Calculated properties

When H3O⁺-assisted hydrolysis of Zr(OH)F2–OZr(OH)3 (a cluster mimicking ZrO2) at the Zr–O bond in water (hydrolytic pathway, 1 M etchant, 3 added explicit waters) is calculated with PBE0-D3(BJ)/SMD//B3LYP-D4 (remark: this method missed its lab check; the change with temperature is unreliable; the metal has fewer neighbors than in many solids, so may react far more easily than its film; the metal may hold too few waters; ωB97M-V's barriers on metals are below measured ones; forms with a further bridge, which can be much lower, were left out), the log10 of the per-bond transition state theory rate in s⁻¹ at 80 °C in 1 M etchant is 5.3 and the log10 of the per-bond transition state theory rate in s⁻¹ at 160 °C in 1 M etchant is 6.7.
We ran PBEsol + Kubo-Greenwood on randomly distributed substitutional Hf on Mo sites in Mo (Im-3m, #229) (12.0 defects per 100 lattice sites, static lattice, directionally averaged) and found that its electrical resistivity in the T → 0 limit is 11.3 μΩ-cm and its ratio of residual resistivity ρ0 to defect content is 0.94 μΩ cm per % of sites.
We ran optB88-vdW//rev-vdW-DF2 on the reaction Rh(cod)(Cp)* → Rh(cod)* + (Cp)* on Rh(100) (cod: 1,5-cyclooctadiene) (remark: the same calculation in rev-vdW-DF2 missed its lab check; the path may rise further; only an estimate, as no saddle converged) and found that its transition-state energy relative to the adsorbed reactant is 0.70 eV and its apparent activation barrier, referenced to the gas-phase reactant is -1.25 eV.
We ran r2SCAN on HSE06 geometries on an Al atom occupying an Y lattice site paired with a N atom occupying an O lattice site (AlY–NO) in bixbyite Y2O3 (charge 0, spin 1/2, on the Y site with 6 O at a mean 2.28 Å, about C1 symmetry, nucleus: Al with 3 O at 1.84 to 1.88 Å and 1 N at 1.95 Å, part of the defect, 1.95 Å from the atom with the most spin) and found that its ²⁷Al quadrupolar coupling constant is -5.44 MHz and its ∫(ρ↑ − ρ↓) dV over the atom's Voronoi cell is -0.007 electrons.